Calculations on monoclinic In$_3$Al$_3$P$_4$As$_2$ in Cm (-0.8% biaxial strain in the (010) plane) with PBEsol+D3 yield a computed bandgap of 1.46 eV.
Calculations on tetragonal intermetallic NiAgCu$_2$ in I$\bar{4}$m2 (-2.4% uniaxial strain along [110]) with r²SCAN yield a cell volume per atom of 12.5 Å³ per atom.
With PW91, we obtain for NbN in Fm-3m (remark: doubtful) a ⟨v$_F$⟩ of 8.092 10⁵ m/s.
Calculations on orthorhombic FeCoF$_4$ (iron cobalt fluoride) in Cmmm with HSEsol yield a largest local magnetic moment (spin contribution) of 3.724 μB.